DFT results

Si (elemental silicon), B substitutional adjacent to a Zn substitutional (B<sub>Si</sub>–Zn<sub>Si</sub>), charge 0, spin 1/2, about Cs symmetry, nucleus: Si with 4 Si at 2.35 to 2.36 Å, 3.79 Å from the atom with the most spin, mean of 2 alike | DD-PBE0 on HSE06 geometries (remark: the ground state is unsure; probably depends on the cell's size) | spin density integrated over the atom's Voronoi cell 0.016 electrons
4H-SiC (P63mc), vacancy of Si next to interstitial O, 4H polytype, charge +1, spin 1/2, on the hexagonal site of Si, about Cs symmetry, nucleus: Si with 4 C at 1.87 to 1.98 Å, 3.15 Å from the atom with the most spin | PBEsol on HSE06 geometries (remark: a lower, rearranged state exists) | spin density integrated over the atom's Voronoi cell 0.003 electrons
monoclinic hafnium dioxide, Cu interstitial (Cu<sub>i</sub>), charge +2, spin 1/2, about Ci symmetry, nucleus: Cu with 4 O at 1.90 to 1.91 Å and 2 Hf at 2.55 Å, part of the defect and with the most spin | r2SCAN on HSE06 geometries | spin density integrated over the atom's Voronoi cell 0.568 electrons